Calculated properties

Task: estimate the r²SCAN result for Mo10PbRe2S10Se6Th (space group #2).
Answer: bulk modulus 87 GPa

Q: What does r2SCAN+rVV10 give for Ag2Al2MgSe5 (space group #4) (temperature: 300)?
A: The lattice contribution to the thermal conductivity at room temperature, maximized over direction (Boltzmann equation, r2SCAN functional) is 0.49 W/m·K, the isotope-pure κph at room temperature, averaged over directions (BTE, r2SCAN) is 0.44 W/m·K, the 4-phonon to total scattering rate ratio for heat-carrying modes (phonon BTE, r2SCAN, 300 K) is 23.6 %, the Λ50 at room temperature (phonon BTE, r2SCAN) is 10.2 nm, the κL along a at room temperature (BTE, r2SCAN) is 0.49 W/m·K and the κph(300 K) parallel to b from the Peierls–Boltzmann equation at the r²SCAN level is 0.45 W/m·K.